Simulation summary

Compound; Symmetry; System; Theory; Result; expt.
Hg2CdTe2Se; Imm2; -; DFT (r2SCAN); compression modulus 43 GPa; -
antiperovskite Y₃TlC; No. 221; (310) surface; DFT (r2SCAN); vacuum work function 2.9 eV; -
ThOs₂B₂; No. 70; -; DFT (r2SCAN); ΔHf -0.6 eV/atom; -
orthorhombic perovskite calcium titanium trioxide; -; -; hybrid DFT (HSE06); "HSE06 Young's modulus 290 GPa; shear elastic modulus 116 GPa; bulk modulus calculated with the HSE06 hybrid functional 194 GPa; Poisson's ratio ν (polycrystalline) 0.251"; shear modulus = 104 GPa (perovskite, isotropic aggregate), bulk modulus = 177 GPa (perovskite, adiabatic)
O-form phosphoric anhydride; -; -; DFT (r2SCAN); net magnetic moment μ 0.0 μB/atom; -
Sc2Ni2Sn; P4/mbm; (111) surface, no spin; DFT (r2SCAN); surface energy per unit area 1.4 J/m2; -
ZrGe (zirconium monogermanide); No. 62; -; DFT (r2SCAN); "shear elastic modulus 76 GPa; modulus of elasticity 191 GPa"; -
A15 Ti₃Ir; No. 223; (211) surface; DFT (r2SCAN); surface energy per unit area 2.1 J/m2; -
RbCaAs; No. 129; -; r2SCAN+rVV10; volume 34 Å³ per atom; -
NaSCN (sodium sulfocyanate); No. 62; (111) surface; DFT (r2SCAN); surface energy per unit area 0.2 J/m2; -
double perovskite NaBa₂IO₆; -; -; DFT (r2SCAN); "shear elastic modulus 54 GPa; modulus of elasticity 134 GPa"; -
ZnBeO₂; No. 122; (103) surface; DFT (r2SCAN); surface energy per unit area 1.6 J/m2; -
K₂ZnCr₄O₁₄·2H₂O; No. 2; -; r2SCAN+rVV10; ΔHf -1.7 eV/atom; -
Ag2MgGeS4; P-42m; -; DFT (r2SCAN); compression modulus 61 GPa; -
Pb₃Ga₄O₁₂; No. 2; -; r2SCAN+rVV10; net magnetic moment μ 0.0 μB/atom; -
AgGaTe₂ (silver gallium ditelluride); No. 122; -; hybrid DFT (HSE06); theoretical energy gap 1.2 eV; band gap = 1.32 eV (chalcopyrite, 300 K)